Computed values

MgBeSnPbP4 (I-4) by r²SCAN => bulk elastic modulus 66 GPa
Nb3V5 (Cmmm) by PET-OMat-S (machine-learned potential) => bulk elastic modulus 170 GPa
Y3NiIn3Sn2 (P-62m) by SevenNet-0 (machine-learned potential) => bulk elastic modulus 57 GPa
Zn8Se4Te3S (R3m) by SevenNet-0+D3(BJ) (machine-learned potential) => bulk elastic modulus 59 GPa
BaLaO2I (I4mm) by PBEsol => bulk elastic modulus 38 GPa
Sc3Cu4Si2 (P-62m) by MACE-MPA-0 (machine-learned potential) => bulk elastic modulus 105 GPa
La2Pd2Zn (C2/m) by r²SCAN => bulk elastic modulus 79 GPa
Hf3Rh2Co (P4/mmm) by PBEsol => bulk elastic modulus 188 GPa
SrPb2Te2Se (Immm) by PBEsol => bulk elastic modulus 44 GPa
Y4Au4SiGe3 (Cm) by PET-OMAD-S (machine-learned potential) => bulk elastic modulus 99 GPa
Hf2TiGe2 (P4/mbm) by r²SCAN => bulk elastic modulus 145 GPa
Sc8Al3InSe4 (R-3m) by SevenNet-l3i5 (machine-learned potential) => bulk elastic modulus 75 GPa
Ti4AuInC2 (P-6m2) by PET-OMat-S (machine-learned potential) => bulk elastic modulus 136 GPa
Y3Sc3P2As3Sb (Cm) by PET-OMat-S (machine-learned potential) => bulk elastic modulus 76 GPa
HfUN2 (P4/mmm) by PBEsol => bulk elastic modulus 267 GPa
CdGaAsS (R3m) by PBEsol => bulk elastic modulus 65 GPa
Y2Cu3AlGa (Cm) by PBEsol => bulk elastic modulus 92 GPa
HfSnTe2 (P4mm) by BEEF-vdW => bulk elastic modulus 32 GPa
SrPt3Si2 (P6/mmm) by AM05 => bulk elastic modulus 153 GPa
In12SeS3 (R-3m) by PBEsol => bulk elastic modulus 40 GPa
Sr3CaO4 (Pm-3m) by SevenNet-0 (machine-learned potential) => bulk elastic modulus 87 GPa
Sr2SCl2 (C2/m) by PET-OMat-S+D3(BJ) (machine-learned potential) => bulk elastic modulus 24 GPa
Zr2PtGe2 (C2/m) by r²SCAN => bulk elastic modulus 155 GPa
Ti6AsPO (Cm) by PBEsol => bulk elastic modulus 167 GPa
ScAsTe (Pnma) by PBEsol => bulk elastic modulus 78 GPa
Co3Cu4Ni (Pm) by SevenNet-l3i5 (machine-learned potential) => bulk elastic modulus 198 GPa
Sc2RuGeSi (C2/m) by PET-OMat-S (machine-learned potential) => bulk elastic modulus 114 GPa
CsRb2Ag3P2 (R-3m) by PBEsol => bulk elastic modulus 26 GPa
Pt2NiPd5Ge4Si4 (I4mm) by PET-OMat-S (machine-learned potential) => bulk elastic modulus 139 GPa
Ta5Fe (C2/m) by PET-OMat-S (machine-learned potential) => bulk elastic modulus 193 GPa
Y4SiSbTe2 (P2/m) by PET-OMat-S (machine-learned potential) => bulk elastic modulus 58 GPa
Na2AgCl3 (Immm) by PBEsol => bulk elastic modulus 34 GPa